r2SCAN+rVV10 predicts that methylsilane adsorbed on a-HfO2 with a surface OH coverage of 6.7 per nm² (1.19 nm² cell) (remark: not checked against measurements; one patch of a glass that a learned potential made) has an E_ads of the molecule (negative = bound) of -0.59 eV.

r2SCAN+rVV10 predicts that bis(cyclopentadienyl)dihydridomolybdenum adsorbed on bare TiN(100) (1.16 nm² cell) (remark: not checked against measurements; crowded by its periodic images; the adsorbed molecule has a nearly broken bond) has an E_ads of the molecule (negative = bound) of -2.17 eV.

optB88-vdW//r2SCAN+rVV10 gives PH3 adsorbed on a-Al2O3 with a surface OH coverage of 7.2 per nm² (1.11 nm² cell) (remark: not checked against measurements; includes a surface proton's move; one patch of a glass that a learned potential made; the slab has a lower form) an E_ads of the molecule (negative = bound) of -0.51 eV.

optB88-vdW//r2SCAN+rVV10 gives methanethiol adsorbed on amorphous SiO2 with 4.1 OH per nm² (1.45 nm² cell) (remark: not checked against measurements; one patch of a glass that a learned potential made; the slab has a lower form) an E_ads of the molecule (negative = bound) of -0.79 eV.

rev-vdW-DF2//r2SCAN+rVV10 gives pyrrole adsorbed on pristine W(110) (1.13 nm² cell) (remark: this method missed its lab check on desorption) an E_ads of the molecule (negative = bound) of -2.37 eV.

optB88-vdW//r2SCAN+rVV10 gives MoCl5 adsorbed on a full inhibitor layer of 1,2,4-triazole (bound by triazole + NH2* → C2H2N3* + NH3; 3.4 per nm²) on a-Si3N4 with 4.3 NH2/nm² and 4.3 NH/nm² (1.16 nm² cell) (remark: not checked against measurements; one patch of a glass that a learned potential made; the slab has a lower form) an E_ads of the molecule (negative = bound) of -1.57 eV.

optB88-vdW//r2SCAN+rVV10 predicts that tricarbonyl(1,3-cyclohexadiene)ruthenium adsorbed on a full inhibitor layer of aniline (bound by aniline → C6H6N* + ½ H2; 1.9 per nm²) on pristine Ru(0001) (1.57 nm² cell) (remark: not checked against measurements) has an E_ads of the molecule (negative = bound) of -0.96 eV.

r2SCAN+rVV10 predicts that HfCl4 adsorbed on a full inhibitor layer of 3-hexyne (bound by hexyne → C6H9* + ½ H2; 3.3 per nm²) on pristine Mo(110) (1.54 nm² cell) (remark: not checked against measurements) has an E_ads of the molecule (negative = bound) of -0.52 eV.

rev-vdW-DF2//r2SCAN+rVV10 predicts that Mo(C6H6)2 adsorbed on bare (001) face of TiSi2 in the C54 structure (Strukturbericht notation) (1.57 nm² cell) (remark: not checked against measurements; a lower, reacted state exists; a structure isn't fully relaxed; the slab has a lower form) has an E_ads of the molecule (negative = bound) of -0.87 eV.

HSE06-D3(BJ)//r2SCAN+rVV10 gives MoOF4 adsorbed on Cu2O(100) with 5.6 bridging OH per nm² (a model of copper's native oxide) (1.43 nm² cell) (remark: not checked against measurements; an electron probably moves on adsorption) an E_ads of the molecule (negative = bound) of -1.51 eV.